First-principles data

Within PBEsol, W2MoN3 (P-6m2) is found to have a lattice constant a of 2.844 Å, a lattice constant c of 8.590 Å, a density of 13.95 g/cm³, a mean distance to the nearest neighbour of 2.157 Å, a shortest distance from W to its first shell of neighbours of 2.135 Å and a longest distance from W to its first shell of neighbours of 2.180 Å.